zinc-blende ZnSe (F-43m), Ge on Zn's site, charge +2, no free-carrier scattering, 1e20 defects/cm³ by HSE06 (partly with r2SCAN force constants) + T-matrix and Boltzmann transport (remark: the same calculation in r2SCAN missed its lab check on dopants that give free carriers; the defect's scattering is probably a little low; the change in the bonds probably reaches beyond the atoms calculated) → drop in κ_lat at T = 300 K 22 %, additional thermal resistivity at 300 K 16 m K/kW
aluminum nitride, Pd incorporated on the Al sublattice (Pd_Al), charge state -3, free-carrier scattering neglected, defect concentration 1 × 10²⁰ cm⁻³, directionally averaged by PBEsol (partly with r2SCAN force constants) + T-matrix and Boltzmann transport (remark: the same calculation in r2SCAN missed its lab check on dopants that give free carriers; the defect's scattering is probably a little low; from a small supercell, whose images affect the defect strongly; rough, as an atom is too loosely held to be harmonic) → drop in κ_lat at T = 300 K 69 %, additional thermal resistivity at 300 K 7.1 m K/kW